With HSE06, we obtain for a (0 0 1) slab of monoclinic La-In-Bi compound LaIn3Bi2 [#15] (9.2-Å-thick slab) a work function φ of 3.83 eV.
Calculations on a (0 0 1) slab of tetragonal Cr-Pd compound CrPd4 [#87] (3.9-Å-thick slab) with HSEsol (remark: not the ground state) yield a work function φ of 4.79 eV.
Calculations on the (001) surface of MnNiGe [Pnma] (7.0 Å film) with PBEsol yield a work function φ of 4.48 eV.
With HSE12s, we obtain for a (0 1 0) slab of monoclinic YC (yttrium carbide) [#12] (5.2-Å-thick slab) a work function φ of 3.17 eV.
Calculations on a (1 0 1) slab of tetragonal Zr-V-Ga compound ZrV2Ga4 [#139] (12.0-Å-thick slab) with LDA yield a work function φ of 4.86 eV.
With r2SCAN, we obtain for a (10-10) slab of rhombohedral Zr-Ru-In compound Zr6RuIn [#148] (11.7-Å-thick slab) a work function φ of 3.58 eV.
Calculations on a (1 1 0) slab of tetragonal Mg-La-In compound Mg2La3In [#123] (11.0-Å-thick slab) with r2SCAN yield a work function φ of 3.20 eV.
Calculations on a (1 0 0) slab of orthorhombic Zr2ZnN (zirconium zinc nitride) [#63] (6.5-Å-thick slab) with r2SCAN+SOC (remark: doubtful: the cells may differ in a second way, such as a distortion that only some of them made, so their differences needn't come from the stated change) yield a work function φ of 3.40 eV.
Calculations on the (110) surface of Y3PdZn2 [P4/mmm] (9.9 Å film) with optB88-vdW yield a work function φ of 3.52 eV.
With r2SCAN, we obtain for a (1 1 0) slab of cubic Hf-Zr-Mo-Ir compound HfZrMoIr [#216] (11.5-Å-thick slab) a work function φ of 4.21 eV.
Calculations on a (001) film of Ag4Cu5 (about 12 Å thick ({531} on the underlying cubic axes)) with HSE06 yield a work function φ of 3.99 eV.
Calculations on a (0 1 0) slab of orthorhombic Zr-Pd-In compound ZrPdIn2 [#63] (10.4-Å-thick slab) with LDA yield a work function φ of 3.85 eV.
Calculations on a (001) slab of Ta-Pd compound TaPd2 (approximately 12 Å thick, with Pt on the outermost Pd sites) with TM yield a work function φ of 5.44 eV.
With HISS, we obtain for a (0 1 0) slab of orthorhombic ZrSb (zirconium antimonide) [#63] (5.2-Å-thick slab) a work function φ of 4.76 eV.
With PBEsol, we obtain for a (10-10) slab of hexagonal Mg-Mn-Ni compound Mg2MnNi3 [#194] (12.7-Å-thick slab) a work function φ of 4.00 eV.
Calculations on a (1 1 0) slab of tetragonal Sc-Hf-Au compound ScHfAu4 [#123] (5.0-Å-thick slab) with r2SCAN yield a work function φ of 4.36 eV.
Calculations on the (110) surface of MgNbPt2 [P4/mmm] (8.1 Å film) with r2SCAN+SOC yield a work function φ of 4.50 eV.
With r2SCAN, we obtain for a (0001) slab of hexagonal Rh-Pt compound Rh3Pt [#194] (8.8-Å-thick slab) a work function φ of 5.39 eV.
With PBEsol, we obtain for a (1 1 0) slab of cubic GaFeMn2 (4.0-Å-thick slab) a work function φ of 4.62 eV.
With HSE06, we obtain for a (11-20) slab of rhombohedral KTiS2 (potassium titanium sulfide) [#160] (5.3-Å-thick slab) (remark: doubtful) a work function φ of 3.07 eV.
With HSE06, we obtain for the (010) surface of YHfNi2Al4 [Amm2] (6.1 Å film) a work function φ of 4.13 eV.
With HSE06, we obtain for a (1 0 1) slab of tetragonal Nb-Ru-Al compound Nb2Ru3Al [#123] (11.7-Å-thick slab) a work function φ of 3.44 eV.
With HSE06, we obtain for a (110) slab of La-Ag-Cu compound LaAgCu (thickness t ≈ 8 Å (ordered-cell indices)) a work function φ of 2.38 eV.
With r2SCAN, we obtain for a (1 0 0) slab of orthorhombic Sc-Co-Zn compound Sc2Co2Zn [#71] (9.8-Å-thick slab) a work function φ of 3.87 eV.